{"formula": "Li7TaO6", "sg": "R3", "case": "+4.5% uniaxial strain along [0001]", "xc": "rev-vdW-DF2", "CBM effective mass [m_0]": 2.18}
{"formula": "ordered NaTa0.5Nb0.5O3", "sg": "P4mm, no. 99", "xc": "PBE0@PBE", "theoretical band gap [eV]": 4.3}